r2SCAN run on tetragonal Be2STe [I-42d] finished: mean atomic volume = 18 Å^3/atom
HSE06 run on CoAuSn4 [P4/mmm] finished: mean atomic volume = 22 Å^3/atom
rVV10 run on monoclinic BiSbSe2Te [P2_1/m], at p = 3 GPa finished: mean atomic volume = 29 Å^3/atom
optB88-vdW run on tetragonal AlAs2Ga2P [I-4m2] finished: mean atomic volume = 23 Å^3/atom